Task: estimate the r2SCAN + spin-orbit coupling result for MoAs2O7 [No. 14].
Answer: valence-band spin splitting Δ_v 0.00 meV, valence-band spin-splitting coefficient α 0.00 eV Å, spin splitting of the conduction band 0.00 meV and conduction-band spin-splitting coefficient α 0.00 eV Å

Task: estimate the r2SCAN + spin-orbit coupling result for Tl2CaF4 (thallium calcium fluoride) [No. 139].
Answer: valence-band spin splitting Δ_v 0.00 meV, valence-band spin-splitting coefficient α 0.00 eV Å, spin splitting of the conduction band 0.00 meV and conduction-band spin-splitting coefficient α 0.00 eV Å

Task: estimate the r2SCAN + spin-orbit coupling result for PbNpBO6 [No. 5].
Answer: valence-band spin splitting Δ_v 66 meV, valence-band spin-splitting coefficient α 0.27 eV Å and spin splitting of the conduction band 65 meV

Task: estimate the r2SCAN + spin-orbit coupling result for Sr2BiInO6 (strontium bismuth indium oxide) [No. 201].
Answer: valence-band spin splitting Δ_v 0.00 meV, valence-band spin-splitting coefficient α 0.00 eV Å, spin splitting of the conduction band 0.00 meV and conduction-band spin-splitting coefficient α 0.00 eV Å

Q: What does r2SCAN + spin-orbit coupling give for C19H18O3 [No. 2]?
A: The valence-band spin splitting Δ_v is 0.00 meV, the valence-band spin-splitting coefficient α is 0.00 eV Å, the spin splitting of the conduction band is 0.00 meV and the conduction-band spin-splitting coefficient α is 0.00 eV Å.

Q: What does r2SCAN + spin-orbit coupling give for tetradymite (Bi14Te13S8) [R-3]?
A: The valence-band spin splitting Δ_v is 0.00 meV, the valence-band spin-splitting coefficient α is 0.00 eV Å, the spin splitting of the conduction band is 0.00 meV and the conduction-band spin-splitting coefficient α is 0.00 eV Å.

Q: What does r2SCAN + spin-orbit coupling give for RbAsSeO6 [No. 149]?
A: The valence-band spin splitting Δ_v is 2 meV and the spin splitting of the conduction band is 0.00 meV.

Q: What does r2SCAN + spin-orbit coupling give for Ba3Al2ThO8 (barium aluminum thorium oxide) [No. 164]?
A: The valence-band spin splitting Δ_v is 0.00 meV, the valence-band spin-splitting coefficient α is 0.00 eV Å, the spin splitting of the conduction band is 0.00 meV and the conduction-band spin-splitting coefficient α is 0.00 eV Å.

Task: estimate the r2SCAN + spin-orbit coupling result for ZnAl2S4 [I-4].
Answer: valence-band spin splitting Δ_v 0.00 meV and spin splitting of the conduction band 0.00 meV

Q: What does r2SCAN + spin-orbit coupling give for SrBrCl [P21/m]?
A: The valence-band spin splitting Δ_v is 0.00 meV, the valence-band spin-splitting coefficient α is 0.00 eV Å, the spin splitting of the conduction band is 0.00 meV and the conduction-band spin-splitting coefficient α is 0.00 eV Å.

Q: What does r2SCAN + spin-orbit coupling give for RbAg2F7 (rubidium silver fluoride) [No. 15]?
A: The valence-band spin splitting Δ_v is 0.00 meV, the valence-band spin-splitting coefficient α is 0.00 eV Å, the spin splitting of the conduction band is 0.00 meV and the conduction-band spin-splitting coefficient α is 0.00 eV Å.

Task: estimate the r2SCAN + spin-orbit coupling result for C12H9NO3 [No. 2].
Answer: valence-band spin splitting Δ_v 0.00 meV, valence-band spin-splitting coefficient α 0.00 eV Å, spin splitting of the conduction band 0.00 meV and conduction-band spin-splitting coefficient α 0.00 eV Å

Task: estimate the r2SCAN + spin-orbit coupling result for Al(SH)Se [No. 8].
Answer: valence-band spin splitting Δ_v 0.00 meV, valence-band spin-splitting coefficient α 0.06 eV Å and spin splitting of the conduction band 9 meV

Q: What does r2SCAN + spin-orbit coupling give for C13H11N3O [No. 2]?
A: The valence-band spin splitting Δ_v is 0.00 meV, the valence-band spin-splitting coefficient α is 0.00 eV Å, the spin splitting of the conduction band is 0.00 meV and the conduction-band spin-splitting coefficient α is 0.00 eV Å.

Q: What does r2SCAN + spin-orbit coupling give for AlVTe2O8 [P21/c]?
A: The valence-band spin splitting Δ_v is 0.00 meV, the valence-band spin-splitting coefficient α is 0.00 eV Å, the spin splitting of the conduction band is 0.00 meV and the conduction-band spin-splitting coefficient α is 0.00 eV Å.

Task: estimate the r2SCAN + spin-orbit coupling result for GeIBr [P3m1].
Answer: valence-band spin splitting Δ_v 100 meV, spin splitting of the conduction band 21 meV and conduction-band spin-splitting coefficient α 0.51 eV Å

Q: What does r2SCAN + spin-orbit coupling give for C12H10N4O2 [C2/c]?
A: The valence-band spin splitting Δ_v is 0.00 meV, the valence-band spin-splitting coefficient α is 0.00 eV Å, the spin splitting of the conduction band is 0.00 meV and the conduction-band spin-splitting coefficient α is 0.00 eV Å.

Q: What does r2SCAN + spin-orbit coupling give for FePSe [No. 14]?
A: The valence-band spin splitting Δ_v is 0.00 meV, the valence-band spin-splitting coefficient α is 0.00 eV Å, the spin splitting of the conduction band is 0.00 meV and the conduction-band spin-splitting coefficient α is 0.00 eV Å.

Q: What does r2SCAN + spin-orbit coupling give for Tl2Mg3Br8 [C2/m]?
A: The valence-band spin splitting Δ_v is 0.00 meV, the valence-band spin-splitting coefficient α is 0.00 eV Å, the spin splitting of the conduction band is 0.00 meV and the conduction-band spin-splitting coefficient α is 0.00 eV Å.

Q: What does r2SCAN + spin-orbit coupling give for SnGeF6 [Fm-3m]?
A: The valence-band spin splitting Δ_v is 0.00 meV, the valence-band spin-splitting coefficient α is 0.00 eV Å, the spin splitting of the conduction band is 0.00 meV and the conduction-band spin-splitting coefficient α is 0.00 eV Å.

Task: estimate the r2SCAN + spin-orbit coupling result for WFeGe [F-43m].
Answer: valence-band spin splitting Δ_v 12 meV, valence-band spin-splitting coefficient α 0.22 eV Å, spin splitting of the conduction band 0.00 meV and conduction-band spin-splitting coefficient α 0.17 eV Å

Task: estimate the r2SCAN + spin-orbit coupling result for RbBrCl3 [No. 1].
Answer: valence-band spin splitting Δ_v 4 meV, spin splitting of the conduction band 13 meV and conduction-band spin-splitting coefficient α 0.08 eV Å

Q: What does r2SCAN + spin-orbit coupling give for TlIn3F10 (thallium indium fluoride) [No. 51]?
A: The valence-band spin splitting Δ_v is 0.00 meV, the valence-band spin-splitting coefficient α is 0.00 eV Å, the spin splitting of the conduction band is 0.00 meV and the conduction-band spin-splitting coefficient α is 0.00 eV Å.

Q: What does r2SCAN + spin-orbit coupling give for RbC2N7O6 [No. 2]?
A: The valence-band spin splitting Δ_v is 0.00 meV, the valence-band spin-splitting coefficient α is 0.00 eV Å, the spin splitting of the conduction band is 0.00 meV and the conduction-band spin-splitting coefficient α is 0.00 eV Å.